{"formula": "Ba2BiNbO6", "sg": "C2/m", "xc": "r2SCAN+rVV10", "pressure coefficient of the mean refractive index [10⁻³ per GPa]": 0.76, "highest photoelastic stress coefficient [per TPa]": 13.36, "maximum acousto-optical figure of merit n⁶p²/(ρv³) for longitudinal sound waves [10⁻¹⁵ s³/kg]": 0.81, "maximum Brillouin figure of merit n⁷p²/(ρv) [10⁻⁹ m² s/kg]": 56.0}